First-principles data

compound  symmetry  case  method  lowest Γ-point phonon frequency excluding acoustic modes (imaginary reported as negative) [cm-1]  average κL at 300 K [W/mK]  isotopically pure lattice thermal conductivity κ_pure at 300 K, averaged over x, y and z [W/mK]
orthorhombic Ge₂SiN₄  Imma  -2.25% biaxial strain in the (001) plane  DFT (r2SCAN)  173.9  69.33  75.06